Calculated properties

Formula; Space group; Method; Colour CIELAB (L*); Colour CIELAB (a*); Colour CIELAB (b*); Colour CIELAB (C*)
BiCuSe3; C2/m; r2SCAN+rVV10; 70; -1; -1; 2
Ni8Pt; I4/mmm; r²SCAN; 87; 0.00; 1; 1
Al2CeGa2; I4/mmm; r²SCAN; 79; 1; -3; 3
B10Ca2Ir; Pbam; r²SCAN; 67; -4; 5; 6
IrNb3Te6; P6_322; r²SCAN; 70; 1; -5; 6
SrIrCu; Imma; r²SCAN; 80; 1; 3; 3
AlB2Zr2; Cmmm; r²SCAN; 74; 1; -2; 3
LaNiSi2Tc; I-4m2; r²SCAN; 73; 6; 5; 8
AuGaLa6; I4/mmm; r²SCAN; 87; -2; 2; 3
Ac2AuO2; I4/mmm; r²SCAN; 41; -9; -14; 17
Sc3Zn8; Immm; r²SCAN; 74; 7; -1; 7
Ni6P4Sc; P-6m2; r²SCAN; 71; 4; 0.00; 4
Ca3Ni2Zn7; R-3m; r²SCAN; 83; -1; -2; 2
AsPd6; P4/mmm; r²SCAN; 80; 2; 2; 3
Bi2Cl8K; Cmmm; r2SCAN+rVV10; 40; 0.00; -8; 8
Mg5RhIn2; I4/mmm; r²SCAN; 87; 2; 1; 2